DFT results

B2 CoGa (221) (Pm3̄m, #221) | DFT-r2SCAN | work function 4.6 eV
Heusler MgNi₂In (331), spin polarisation off | DFT-PBEsol | work function 4.1 eV
Mg₄Rh₃Au (101) (I4/mmm, #139) | DFT-r2SCAN | work function 4.1 eV
Ta₂Ni₃Ga (101̄2) (P6₃/mmc, #194) | DFT-r2SCAN | work function 4.1 eV
Cr₂Ga (103) (I4/mmm, #139) | DFT-r2SCAN | work function 4.7 eV
TiP-type HfAs (P63/mmc), (10-12) surface | r²SCAN+rVV10 | work function 3.6 eV
HgIn₂Te₂ (012) (P2₁/m, #11) | DFT-r2SCAN | work function 4.5 eV
PtIn (511̄) (C2/m, #12) | DFT-r2SCAN | work function 4.6 eV
Hf4GaN2 (Cmcm), (130) surface | DFT-r2SCAN | work function 3.8 eV
rutile-type iridium dioxide (210) | DFT-r2SCAN | work function 5.7 eV
NbNi (111) (Cmcm, #63), spin polarisation off | DFT-r2SCAN | work function 4.4 eV
FeB-type LaCu (211) | DFT-r2SCAN | work function 3.0 eV
Mn₃Co₄Al (314) (I4/mmm, #139) | DFT-r2SCAN | work function 4.3 eV
Mn₂Al₅ (112̄0) (P6₃/mmc, #194) | DFT-r2SCAN | work function 4.1 eV
Ta₆Mo₅Mn (123) (Immm, #71) | DFT-r2SCAN | work function 4.6 eV
Y3Ag (Pnma), (120) surface | DFT-r2SCAN | work function 3.0 eV
Zr₃Cr₂Ga₆ (021) (Pmmn, #59) | DFT-PBEsol | work function 3.8 eV
trinickel boride (010) (Pnma, #62), spin polarisation off | DFT-r2SCAN | work function 4.3 eV
ScPd₂Si₂ (112) (I4/mmm, #139) | DFT-r2SCAN | work function 4.6 eV
ordered TiGe₀.₇₅Si₀.₂₅ (012) (P2₁/m, #11) | DFT-r2SCAN | work function 4.1 eV
MnCoAs (100) (Pnma, #62), a different cut | DFT-r2SCAN | work function 3.7 eV
Sc3Ag4Al4 (Immm), (100) surface | DFT-r2SCAN | work function 3.5 eV
Ni₅Ge (111) (Cmme, #67) | DFT-r2SCAN | work function 4.6 eV
Fe₃Co (110) (P4/mmm, #123) | DFT-r2SCAN | work function 4.9 eV
alpha-tantalum metal (100) | DFT-r2SCAN | work function 3.8 eV; vs experimental value: work function 4.1 eV (single crystal, (100) face, recommended from several methods)
GdNi₂B₂ (311̄) (C2/c, #15) | DFT-r2SCAN | work function 3.9 eV
Fe5Si (P-3m1), (11-20) surface | DFT-r2SCAN | work function 4.8 eV
ordered FeGa₀.₂₅Al₀.₇₅ (112) (Pmmm, #47) | DFT-r2SCAN | work function 4.7 eV
cubic Laves phase SrRh₂ (331) | DFT-r2SCAN | work function 3.0 eV
Y₃Ni₂Ga₇ (151) (Cmmm, #65), spin polarisation off | DFT-r2SCAN | work function 3.9 eV
Mg₂Ni₇ (131̄) (C2/m, #12) | DFT-r2SCAN | work function 4.2 eV
Gd₂CoAl₄Sn₂ (001) (I4/mmm, #139) | DFT-r2SCAN | work function 3.2 eV